Computed values

In2N (space group I41/amd) | GGA-PBEsol | DOS near EF (about ±0.2 eV) 0.506 states/eV per atom
trigonal barium disilicide (space group P-3m1), at 1 GPa | LDA | DOS near EF (about ±0.2 eV) 0.377 states/eV per atom | average band velocity magnitude at EF 5.839 10⁵ m/s
Ti5Te (space group C2/m) | SOGGA | DOS near EF (about ±0.2 eV) 1.176 states/eV per atom
Hf2V2W3 (space group R-3m), on the lattice of Ti2V2W3 | r2SCAN+D3(BJ) | DOS near EF (about ±0.2 eV) 1.038 states/eV per atom
SrAgIn (space group Imm2), -0.75% biaxial strain in the (001) plane | r²SCAN | DOS near EF (about ±0.2 eV) 0.541 states/eV per atom | energy relative to the unstrained structure 0.724 meV/atom | direction-averaged in-plane stress σip (positive for tension) -0.517 GPa
Sn2S3Te (space group Pm) | rVV10 | DOS near EF (about ±0.2 eV) 0.193 states/eV per atom
LaAg2Al2 (space group I4/mmm), +3% uniaxial strain along [110] | HSE | DOS near EF (about ±0.2 eV) 0.437 states/eV per atom | energy relative to the unstrained structure 4.573 meV/atom | σ (uniaxial, tension positive) 2.119 GPa
TaZrSi (space group Fmmm) | r2SCAN+SOC | DOS near EF (about ±0.2 eV) 0.528 states/eV per atom
TaPt2SSe5 (space group P3m1), +1.6% biaxial strain in the (0001) plane | LDA | DOS near EF (about ±0.2 eV) 0.306 states/eV per atom
Ag2In3Al3 (space group R32) | HSE (remark: doubtful: it relaxed to a cell whose proportions differ from the given one's by over 8%) | DOS near EF (about ±0.2 eV) 0.391 states/eV per atom
rhodium (space group P63/mmc), -2% biaxial strain in the (0001) plane | HSE03 | DOS near EF (about ±0.2 eV) 1.149 states/eV per atom
Pb2IrBiO6 (space group R-3) | optB86b-vdW | DOS near EF (about ±0.2 eV) 0.518 states/eV per atom
NbTi2InB (space group P4/mmm) | TM | DOS near EF (about ±0.2 eV) 0.716 states/eV per atom
La2Pt4ZnAg3 (space group C222), -2% biaxial strain in the (100) plane | r2SCAN+SOC | DOS near EF (about ±0.2 eV) 0.378 states/eV per atom | energy relative to the unstrained structure 8.839 meV/atom | direction-averaged in-plane stress σip (positive for tension) -3.244 GPa
CdAgBi (space group P63mc) | HSE | DOS near EF (about ±0.2 eV) 0.309 states/eV per atom
Ti2Al (space group Immm) | GGA-PBEsol | DOS near EF (about ±0.2 eV) 0.779 states/eV per atom | average band velocity magnitude at EF 2.551 10⁵ m/s | polarization-averaged intraband plasma energy 3.334 eV | orientation-averaged ρλ product 16.82 10⁻¹⁶ Ω m²
VPtGe (space group P21/m), +3% biaxial strain in the (100) plane | r²SCAN | DOS near EF (about ±0.2 eV) 0.559 states/eV per atom | energy relative to the unstrained structure 19.67 meV/atom | direction-averaged in-plane stress σip (positive for tension) 6.698 GPa
MoFe5 (space group C2/m), on the lattice of MoCr5 | r²SCAN (remark: doubtful) | DOS near EF (about ±0.2 eV) 0.562 states/eV per atom | spin polarization near the Fermi level 13.97 % | maximum spin magnetic moment on a single atom 2.698 μ_B
Hf4CuGa (space group I422) | GGA-PBEsol | DOS near EF (about ±0.2 eV) 0.959 states/eV per atom | arithmetic mean of the Voigt and Reuss shear moduli 42.52 GPa | polycrystalline Young's modulus (Hill) 114.8 GPa | C11 190.5 GPa | C12 85.13 GPa | C13 107.4 GPa
HfSn2 (space group Cmcm), -2.25% biaxial strain in the (001) plane | optPBE-vdW | DOS near EF (about ±0.2 eV) 0.401 states/eV per atom | energy relative to the unstrained structure 7.616 meV/atom | direction-averaged in-plane stress σip (positive for tension) -2.411 GPa
Au7Cu (space group Fm-3m) | LDA (VWN) | DOS near EF (about ±0.2 eV) 0.319 states/eV per atom
CaCo2Si2 (space group I4/mmm), +2% uniaxial strain along [110] | BEEF-vdW | DOS near EF (about ±0.2 eV) 0.502 states/eV per atom | energy relative to the unstrained structure 3.939 meV/atom | σ (uniaxial, tension positive) 4.037 GPa
Hf2VMo2 (space group R-3m), +1.2% uniaxial strain along [11-20] | r2SCAN+rVV10 | DOS near EF (about ±0.2 eV) 1.024 states/eV per atom
MnSn4 (space group Im-3m) | PBEsol+SOC | DOS near EF (about ±0.2 eV) 0.540 states/eV per atom | maximum spin magnetic moment on a single atom 3.051 μ_B | maximum magnitude of the site-projected orbital moment 0.046 μ_B
HfV2N (space group P4/nmm) | r²SCAN | DOS near EF (about ±0.2 eV) 0.848 states/eV per atom
Si2CGe (space group P63mc) | LDA+SOC | DOS near EF (about ±0.2 eV) 0.176 states/eV per atom
LaPdGe2Si (space group I4mm) | HSE | DOS near EF (about ±0.2 eV) 0.216 states/eV per atom
Ti3RhAl3Sn2 (space group P-62m), on the lattice of Sc3RhAl3Sn2 | LDA | DOS near EF (about ±0.2 eV) 1.104 states/eV per atom | maximum spin magnetic moment on a single atom 0.000 μ_B
ZrSn2Se4Te2 (space group P3m1), -0.75% biaxial strain in the (0001) plane | rVV10 | DOS near EF (about ±0.2 eV) 0.245 states/eV per atom | energy relative to the unstrained structure 0.888 meV/atom | direction-averaged in-plane stress σip (positive for tension) -0.661 GPa
PtNiCuAl3 (space group P4mm) | vdW-DF2 | DOS near EF (about ±0.2 eV) 0.322 states/eV per atom
In2GaN2As (space group P3m1) | GGA-PBEsol | DOS near EF (about ±0.2 eV) 0.240 states/eV per atom | arithmetic mean of the Voigt and Reuss shear moduli 33.12 GPa | polycrystalline Young's modulus (Hill) 88.90 GPa | C11 138.4 GPa | C12 60.05 GPa | C13 67.95 GPa
SnSi3Ge4 (space group P3m1), at 1.5 GPa | GFN1-xTB (tight binding) | DOS near EF (about ±0.2 eV) 0.097 states/eV per atom